Nb₇TiN₈ (No. 10)
functional: PBEsol
atomic volume: 10.4 Å³ per atom

TiSiO₄ (No. 65)
functional: PBEsol0
theoretical lowest direct band-gap energy E_dir: 3.409 eV

VWSe₂Te₂ (No. 187), moments aligned ferromagnetically
functional: LDA+U
net magnetic moment μ: 0.20 μB/atom

NbTaNa₂O₆ (No. 146), +2% equibiaxial strain in (0001), other strain components zero
functional: r²SCAN
average electron effective mass: 0.78 m₀

β-ZrNI, -1% equibiaxial strain in (0001)
functional: PBE+D3(BJ)
m_h* (harmonic average over directions): 0.567 m₀
E_strained − E_unstrained: 2.936 meV per atom
mean in-plane stress (negative in compression): -2.281 GPa

MgNaSb (No. 129), at the lattice parameters of NaMgBi
functional: PBEsol+D3(BJ)-ATM
second-order elastic constant C33: 50.23 GPa
second-order elastic constant C44: 13.47 GPa
isotropic Poisson ratio (VRH): 0.237
longitudinal acoustic velocity (polycrystalline average): 3.714 km s⁻¹
S-wave velocity of the polycrystalline material: 2.180 km s⁻¹
Debye temperature from elastic wave velocities: 240.2 K

SnTaSe₄, nanosheet
functional: LDA (VWN)
density of electronic states g(E) within roughly 0.2 eV on either side of the Fermi level: 0.452 states/eV per atom

zinc-blende MgSe
functional: HSE06@PBE
theoretical E_gap: 3.56 eV
experimental value: band gap = 4.0 eV (zincblende)